Simulation summary

DD-PBE0 on HSE06 geometries run on wurtzite ZnO (P63mc), Si on Zn's site next to a vacancy of Zn, charge +2, spin 1, about Cs symmetry, nucleus: Zn with 4 O at 1.93 to 2.01 Å, 2.01 Å from the atom with the most spin, mean of 2 alike finished: ⁶⁷Zn quadrupolar coupling constant CQ = 17.2 MHz, integrated spin magnetization in the atom's Voronoi volume = 0.008 electrons
r2SCAN+rVV10 run on otherwise clean Ge(001)-2×1, reaction Cl* + H* → HCl(g) (recombinative desorption) at the two atoms of one dimer (Ge-Cl and Sn-H), 2.56 nm² cell finished: zero-point energy difference between transition state and initial state = -0.08 eV, ZPE correction to the reaction energy, with separated products as the final state = -0.03 eV
DFT (PBEsol) run on wz-GaN with a cation-site La concentration of 33.3%, fully relaxed, single Ga32La16N48 SQS (remark: not checked against measurements) finished: lattice constant a = 3.431 Å, unit-cell edge c = 5.507 Å
r2SCAN+rVV10//rev-vdW-DF2 run on CH2CH on Ir(111) (remark: the same calculation in rev-vdW-DF2 missed its lab check; some starts fell apart, so it may be short-lived) finished: formation energy referenced to gas-phase CH4 and H2 = 1.39 eV
r2SCAN meta-GGA run on bixbyite indium oxide, Cu_In, In site with S6 symmetry, charge state +2 finished: distance of the copper atom from its nominal lattice position = 0.00 Å
ωB97M-V/SMD//B3LYP-D4 run on water attack facilitated by H3PO4(aq) on the SiN_x model cluster Si(NHSiH3)(NH2)2-NH2 with rupture of the Si–N bond, associative pathway, 3 additional explicit waters, etchant concentration 1 mol/L (remark: this method missed its lab check) finished: electronic energy ΔE of the product complex referenced to the free reactants = -147.3 kJ/mol
rev-vdW-DF2 run on atomic Br adlayer on Al/Sc-terminated Al3Sc(111), 1.16 nm² surface supercell finished: φ (coverage 6.9 nm⁻²) = 4.78 eV, Δq_Bader per adsorbate (mean, negative for electron gain) at 6.9 nm⁻² = -0.73 e, φ (coverage 7.7 nm⁻²) = 4.85 eV, Δq_Bader per adsorbate (mean, negative for electron gain) at 7.7 nm⁻² = -0.71 e, φ (coverage 10.3 nm⁻²) = 4.87 eV, Δq_Bader per adsorbate (mean, negative for electron gain) at 10.3 nm⁻² = -0.70 e
r2SCAN-D4/SMD//B3LYP-D4 run on water attack facilitated by H3PO4(aq) on the SiN_x model cluster Si(NH2)(OH)2-NHSiH3 with rupture of the Si–N bond, associative pathway, 3 additional explicit waters, etchant concentration 1 mol/L (remark: this method missed its lab check) finished: ΔG(INT3, adduct) vs. separated reactants at 25 °C = -32.3 kJ/mol, G(TS4) − G(separated reactants) for Si-N cleavage at 25 °C = -16.4 kJ/mol, G(product complex) − G(separated reactants) at 25 °C = -59.7 kJ/mol
transition-state theory on r2SCAN+rVV10 run on amorphous Al2O3 surface with an OH density of 7.2 nm⁻², reaction O-H* + MoCl5 → O-MoCl4* + HCl at a full inhibitor layer of methanethiol (bound by MeSH + OH* → CH3S* + H2O; 4.5 per nm²), 1.11 nm² surface unit cell, gas-phase pressure of 10 Pa (remark: not checked against measurements; one patch of a glass that a learned potential made; the slab has a lower form; with estimated vibrations) finished: log₁₀ of the net reaction rate per surface site (s⁻¹) at 250 °C, side reactions ignored = -8.9, log₁₀ of the net reaction rate per surface site (s⁻¹) at 400 °C, side reactions ignored = -7.4, log₁₀ of the net reaction rate per surface site (s⁻¹) at 550 °C, side reactions ignored = -6.5
r2SCAN+rVV10 run on MgCl2(10-14) surface, reaction Mg* + Cl* + H2(g) → MgH* + HCl(g) at a top Mg atom (originally bonded to 5 Cl), surface unit cell of 1.56 nm² (remark: not checked against measurements) finished: reaction energy of the ligand uptake step = 2.29 eV
r2SCAN-D4//ωB97X-D3(BJ) run on the gas-phase dissociative electron attachment e⁻ + NH2I → NHI + H⁻ (remark: not checked against measurements) finished: thermochemical threshold at 0 K = 3.11 eV
r2SCAN-D4//ωB97X-D3(BJ) run on CFCl2 + Br⁺ + 2e⁻ channel in the electron ionization of gas-phase CFCl2Br finished: thermochemical threshold at 0 K = 14.20 eV
r2SCAN+rVV10 run on a free-standing (100) film of 6 cation layers cut from cubic (fluorite, Fm-3m) CeO2, with 1 NH3 taken up on each face per 29 Å² cell (remark: not checked against measurements) finished: surface energy (mean of both faces, relative to the crystal and free NH3 at 0 K) = 1.4 J m-2, energy relative to the bulk cubic (fluorite, Fm-3m) phase and free NH3 at 0 K = 420.4 meV per cation, E_ads per NH3 on the clean slab (negative if exothermic) = -1.006 eV
DFT (PBEsol) run on tetragonal P42/nmc Hf0.5Zr0.5O2 with La and W substituting 12.5% and 6.25% of the cations, respectively, fully relaxed, single Hf13Zr13La4W2O64 SQS (remark: not checked against measurements; the tetragonal cell is distorted, and is tetragonal only on average) finished: shortest pseudocubic lattice parameter = 5.094 Å, intermediate-length cell edge in the pseudocubic setting = 5.192 Å, longest cell edge in the pseudocubic setting = 5.333 Å
PBE0-D3(BJ) run on gaseous ScCp2(OSiMe3) finished: shortest Sc-C bond in the coordination sphere of the central atom = 2.470 Å, longest Sc–C distance from central atom to ligand = 2.490 Å, distance from the central Sc to the ligand O atom = 1.903 Å, intrinsic atomic orbital partial charge on the central scandium = 1.36 e, Bader charge of the central Sc atom = 1.92 e
r2SCAN molecular dynamics run on GaAs (F-43m), recoiling As atom, bonded to 4 Ga, 144-atom cell at 0 K, kicked along [-0.2 -1 -0.57], 29° from pointing at a bonded neighbour, on a line that passes 1.2 Å from the Ga atom 2.1 Å ahead, one trajectory after a recoil of 22.6 eV finished: kinetic energy of the primary knock-on atom at 59.73 fs = 3.06 eV, kinetic energy of the primary knock-on atom at 89.58 fs = 0.03 eV, kinetic energy of the primary knock-on atom at 133.91 fs = 0.02 eV, kinetic energy of the primary knock-on atom at 201.41 fs = 0.28 eV, kinetic energy of the primary knock-on atom at 306.41 fs = 0.23 eV, kinetic energy of the primary knock-on atom at 454.83 fs = 0.03 eV
r2SCAN meta-GGA run on P42/nmc ZrO2 containing 6.25 cation% Gd, 3.12 cation% Ce and compensating vacancies on 1.56% of O sites, fully relaxed, single Zr29Gd2CeO63 SQS (remark: the same calculation in r2SCAN+rVV10 missed its lab check) finished: ⟨ε^S⟩, static relative permittivity = 45.0, minimum principal value of the static relative permittivity tensor at fixed strain = 22.5, intermediate principal component of the static permittivity tensor (clamped) = 54.0, maximum principal static dielectric constant, strain-clamped = 58.6
transition-state theory on ωB97M-V//r2SCAN+rVV10 run on Si(100)-(2×1), with one Cl on each dimer atom, reaction PH2(tBu) → PH(tBu)* + H* (opening one of the surface's Si-Si bonds; PH2(tBu) = (tert-butyl)phosphine), 1.18 nm² cell, gas at 10 Pa (remark: r2SCAN+rVV10 missed its lab check on sticking probabilities; the product can fall back, so it assumes a further step that takes 1 s; with estimated vibrations) finished: log₁₀ of the net reaction rate per surface site (s⁻¹) at 150 °C, side reactions ignored = -18.3, log₁₀ of the net reaction rate per surface site (s⁻¹) at 250 °C, side reactions ignored = -17.4, log₁₀ of the net reaction rate per surface site (s⁻¹) at 350 °C, side reactions ignored = -16.9, log₁₀ of the net reaction rate per surface site (s⁻¹) at 450 °C, side reactions ignored = -16.6
RPBE//rev-vdW-DF2 run on CH2C(CH)N* → CH2CCH* + N* on the Al-terminated θ-CuAl2(001) surface (remark: the surface itself rearranges) finished: activation energy (Ea) relative to the adsorbed reactant state = 1.37 eV
r2SCAN+rVV10 run on unsupported (210) thin film of brookite-phase TiO2 with 2 cation layers, hkl relative to a 9.2 Å × 5.4 Å × 5.1 Å cell, unpassivated (remark: not checked against measurements) finished: surface excess stress parallel to the cell edge of length 5.12 Å (positive values indicate tension) = -2.60 N/m, surface stress σs perpendicular to the 5.12 Å cell vector (negative if compressive) = 0.04 N/m, magnitude of the surface shear stress along the 5.12 Å cell edge = 0.00 N/m
r2SCAN on r2SCAN+rVV10 geometries run on Ru(0001), with a full layer of H in fcc hollows, O atom (bonded to O, and to Ru of the surface; one of 2 alike) of intact adsorbed O3, coverage 0.99 per nm² (remark: at best metastable, as a reacted form is lower; a bond of the surface opens) finished: Bader effective charge of oxygen in the ground state = -0.41 e, atoms-in-molecules (AIM) charge on O with the core vacancy present and its charge counted = -0.30 e, adsorbate's uptake of Bader electrons in response to core ionisation (overstates the charge transfer) = 0.74
rev-vdW-DF2 run on adsorbed SiH2I on silicon-terminated MoSi2(10-11) (hexagonal polymorph) (remark: this method missed its lab check; the surface itself rearranges; some starts fell apart, so it may be short-lived) finished: formation energy E_f with respect to gaseous SiH4, HI and H2 = -1.74 eV
LAK with a full core hole on r2SCAN geometries run on amorphous multicomponent oxide with In, Ga and Zn cations in a mole ratio of 3:1:1, O atom (neighbours In at 2.07 Å (which has 5 O), In at 2.18 Å (6 O), In at 2.25 Å (6 O)), defect-free, melt-quenched sample 4, broadened by 1 eV, energy scale aligned to the experimental peak of ZnO (remark: not checked against measurements; a learned potential made the glass) finished: O K-edge absorption intensity at the top of peak 1 of 2 (as a cross section) = 0.79 Mb, O K-edge absorption cross section at the 2nd of 2 peaks = 0.98 Mb
r2SCAN+rVV10 run on RuAl(110) with 4.0 Cl per nm² on its terrace, etch step *AlCl + *Cl → AlCl2(g) (the Al is an adatom, and takes Cl from the terrace), surface unit cell of 1.00 nm² (remark: not checked against measurements; r2SCAN+rVV10's magnetism here may be an artefact) finished: activation barrier = 0.39 eV, Ea,rev (from the adsorbed products) = 0.13 eV
rev-vdW-DF2 on r2SCAN+rVV10 geometries run on P-doped amorphous SiO2 (PSG) with eight Si atoms for every P atom (simulation cell Si32P4O74), one Xe atom, at one cell's limiting aperture, a ring window of 11 Si, 1 P and 12 O atoms, centered 2.09 Å from the closest atom of the undeformed glass, nearest contact Xe–O 2.76 Å (remark: not checked against measurements; the glass is a bond-switching model) finished: permeation barrier (highest point on the lowest-barrier path through the glass, relative to the free gas) = 2.12 eV, energy barrier for diffusion along the easiest path through the glass (highest point minus lowest-energy site) = 2.40 eV
DD-RSH-CAM run on Si2ON2 (Cmc21), Sb on Si's site (remark: the carriers may be the host's own; a charge may not be stable; this method missed its lab check) finished: q_min (lowest stable charge state) = -5 e
CCSD(T)//ωB97X-D3(BJ) run on the gas-phase dissociative ionization e⁻ + AlMe → Al⁺ + CH3 + 2 e⁻ (remark: not checked against measurements) finished: thermochemical threshold at 0 K = 9.01 eV
r2SCAN+rVV10 run on amorphous GeO2 network, reaction Ge-O + H2 → Ge-H + H-O of one molecule with one Ge-O bond, for one representative 1.76 Å Ge–O bond, attacked Ge coordinated by 4 O, leaving O by 2 Ge, Ge–O–Ge angle 126° (remark: not checked against measurements; a learned potential made the glass) finished: energy of the molecular precursor state relative to the gas-phase molecule plus the empty glass = -0.08 eV
r2SCAN + Landauer transport run on CsCl-type NiAl Σ3 (112)[1-10] symmetric tilt boundary with interstitial F, solute concentration per unit boundary area: 4.98 nm⁻² (remark: this method missed its lab check on pure metals' clean boundaries; the solute changed the boundary's structure; may not be converged) finished: additional specific resistance due to the solute = 0.76 fΩ m², areal resistance = 1.05 fΩ m², mean electron reflectivity = 52.4 %, Landauer conductance per unit cross-sectional area = 0.4987 ×10¹⁵ S/m²
ωB97M-V//ωB97X-D3(BJ) run on the gas-phase dissociative electron attachment e⁻ + RuF3(OH) → RuF2(OH)⁻ + F (remark: not checked against measurements; a ground state's spin is unsure) finished: thermochemical threshold at 0 K = 0.89 eV
ωB97M-V//ωB97X-D3(BJ) run on gas-phase dissociation TaCl4(acac)⁺ → TaCl4 + acac⁺ (rearranged), acac: acetylacetonato (remark: not checked against measurements) finished: dissociation energy at 0 K = 3.59 eV
PBEsol (partly with r2SCAN force constants) + T-matrix and Boltzmann transport run on B1 magnesium oxide, Cu_i, N_defect = 1e20 cm^-3, charge state +1, free-carrier scattering omitted (remark: the same calculation in r2SCAN missed its lab check on dopants that give free carriers; the defect's scattering is probably a little low; may not be converged in the phonon mesh; rough, as an atom is too loosely held to be harmonic) finished: κ_lat at 300 K with boundary scattering (L = 20 nm) = 14.4 W/m-K, κ_lat at 300 K with boundary scattering (L = 100 nm) = 21.1 W/m-K, κ_lat at 300 K with boundary scattering (L = 1000 nm) = 26.8 W/m-K